DFT results

Compound & Symmetry & Method & Absorption cross section per particle volume (C$_{abs}$/V) for a small sphere immersed in water, 400 to 700 nm [μm²/μm³] & Absorption cross section per particle volume (C$_{abs}$/V) for a small sphere immersed in water, 700 to 1350 nm [μm²/μm³] \\
\hline
Au$_2$Ga$_4$Zr$_3$ & C2/m & r²SCAN & 12 & 4.8 \\
Al$_3$Si$_2$Tm$_2$ & C2/m & r²SCAN & 10 & 4.1 \\
AuBi$_2$Y & P4/nmm & r2SCAN+rVV10 & 13 & 3.6 \\
AlMo$_8$V$_2$ & C2/m & r²SCAN & 9.1 & 2.8 \\
CoNi2ZnN & P4/mmm & r²SCAN & 16 & 6.4 \\
Fe$_2$PtTa & I-4m2 & r²SCAN & 9.3 & 4.0 \\
Ag$_5$As & Cm & r²SCAN & 19 & 3.7 \\
BaCuSi & P213 & r²SCAN & 16 & 6.2 \\